Calculated properties

formula; space group; system; functional; remark; result; measured
Tl2ClI; -; sheet, +3% biaxial strain in its plane; GGA-PBE; doubtful; EA 2.87 eV; -
lithium tantalum oxide LiTaO3; R-3c; -; HSE06@PBE; -; calculated minimum vertical band gap 5.133 eV; LiTaO3 (R3c): smallest direct gap = 4.9 eV (298 K)
ZrSi2O6; C222; -; MACE-MPA-0+D3(BJ) (machine-learned potential); -; atomic volume 17.3 A^3/atom; -
MgCdCu4Si2Se8; Pm; (001) in-plane biaxial strain of -1%; GGA-PBEsol; -; "longest Cd bond length in the first coordination shell 2.649 angstrom; strain perpendicular to the (001) plane 1.020 %"; -
barium titanium oxide BaTiO3; Amm2; uniaxial strain ∥ [010]: +3%, transverse dimensions constant; GGA-PBEsol; -; calculated minimum vertical band gap 2.736 eV; unstrained BaTiO3 (tetragonal, P4mm): smallest direct gap = 3.05 eV (single crystal, 298 K, from k^2 extrapolation, optical absorption edge)
Co2WCrO8; P2; -; GGA-PBE; doubtful: the gap is so narrow that the bands may be crossed or inverted; calculated band gap 0.08 eV; -
CaCuP; P63/mmc; -1.5% uniaxial strain along [0001]; PET-OMAD-S (machine-learned potential); -; atomic volume 17.6 A^3/atom; -
indium gallium aluminum antimonide InGa2AlSb4; Pmm2; -; GGA-PBEsol; -; calculated minimum vertical band gap 0.147 eV; -
Cs2ScAgCl6; P4/mmm; P4/mmm order with 33% unlike pairs; r²SCAN; doubtful: it includes the strain energy of another functional's geometry; ΔE relative to the Fm-3m configuration 69.80 meV/atom; -
Hf5CN4; R-3m; (0001) in-plane biaxial strain of +3%; GGA-PBEsol; -; density of states within about 0.2 eV of the Fermi energy 0.303 states/eV per atom; -
KNa3Ga6; I4mm; +1.5% biaxial strain in the (001) plane; PET-MAD-S 1.6 (machine-learned potential); -; "strain energy Es 2.746 meV/atom; average of the two in-plane principal stresses (tension taken as positive) 1.187 GPa"; -
lutetium aluminum oxide LuAlO3; R3c; -; GGA-PBE; -; E_f -3.33 eV atom⁻¹; -
Sr2NbZrO6; P4/mmm; -; GGA-PBE; -; density of states within about 0.2 eV of the Fermi energy 0.230 states/eV per atom; -
hafnium tantalum niobium nitride HfTaNb2N4; P2/m; pressurized to 10 GPa; GGA-PBEsol; -; atomic volume 10.5 A^3/atom; -
CsICl2; R-3m; -; GGA-PBE; -; lowest q = 0 optical phonon frequency ν_opt (minus sign if imaginary) 34.51 cm-1; -
lutetium indium gallium oxide LuInGa2O6; P-3m1; -; GGA-PBEsol; -; "lowest q = 0 optical phonon frequency ν_opt (minus sign if imaginary) 77.93 cm-1; relative permittivity εr (electronic contribution, averaged over directions) 4.363; zero-frequency electronic refractive index (directional average) 2.089; birefringence Δn (ne − no) -0.005"; -